DFT results

Formula, Symmetry, Functional, Remark, Total magnetic moment per atom [μB/atom]
triclinic Au₂K₂S₄Sn, P1̄, r²SCAN+rVV10, -, 0.0
rhombohedral K₄NbO₁₂Sb₃, R3̄m, r2SCAN, -, 0.0
hexagonal CuLi₂N, P6₃/mmc, HSE06, -, 0.0
AuVS2, R-3m, r2SCAN, -, 0.0
orthorhombic AgGaS₄Zn₂, Pmn2₁, HSEsol, -, 0.0
tetragonal strontium copper tungstate, I4/m, r²SCAN+U, -, 0.0
KNi2O4, R-3m, r2SCAN, the magnetic order is undecided, 0.0
cubic BeF₆Hf, Fm3̄m, r2SCAN, -, 0.0
HfCoGa5, P4/mmm, r2SCAN, -, 0.0
orthorhombic CaF₃Li, Pnma, PBE, -, 0.0
AgBiF5, C2/c, r²SCAN+D4, -, 0.0
Cs3FeCl2F4, P4/mmm, r2SCAN, -, 0.0
monoclinic Li₂MnS₃, C2/m, PBE, -, 0.0
CsBaBiThO6, F-43m, r2SCAN, -, 0.0
tetragonal BiCuIn₂Te₂, I4̄m2, HSE06, -, 0.0
trigonal BaN₂OW, P3m1, r2SCAN, -, 0.0
LaYSnI2, P2/m, r2SCAN, -, 0.0
tetragonal Al₂Cl₇Cu, P4̄2₁m, r²SCAN+rVV10, -, 0.0
trigonal HK₃O₃Sn₂, P3̄m1, vdW-DF3-opt2, -, 0.0
triclinic Ga₂Hg₅Si₂Te₁₁, P1, r2SCAN, -, 0.0
U3O7, Immm, r2SCAN, the magnetic order is undecided, 0.4
trigonal Be₂N₂Zn, P3̄m1, PBEsol, -, 0.0
rhombohedral BaN₂Zr, R3̄m, r²SCAN+rVV10, -, 0.0
LaRhGe2, Cmcm, r2SCAN, -, 0.0